First-principles data

* SrGa2P2 (space group R-3m): PET-OMat-S (machine-learned potential) lowest q = 0 optical phonon frequency ν_opt (minus sign if imaginary) 84.57 1/cm
* HfPd5 (space group Cmmm): DFT (r2SCAN) (remark: without LO-TO splitting) ω_max(Γ) 201 1/cm
* Sc3Os3Ge2Si (space group P-62m): DFT (PBEsol) K0 186 GPa
* NaLi2AgI4 (space group I-42m), uniaxial ε_[110] = -4.5%, ε⊥ = 0: AK13 calculated Eg 5.0 eV
* HfRhPt (space group Imm2): hybrid DFT (HSE06) (remark: doubtful: it relaxed to a cell whose proportions differ from the given one's by over 8%; without LO-TO splitting) ω_max(Γ) 185 1/cm
* Sn3Ge8Si (space group P3m1): DFT (LDA) volume 25 Å^3/atom
* CaLaNi2Si4 (space group Amm2), (100) biaxial strain, ε = +2%: TM density of states within about 0.2 eV of the Fermi energy 0.434 states/eV per atom
* CuCNTe (space group P6_3mc): WC enthalpy of formation 0.4 eV/atom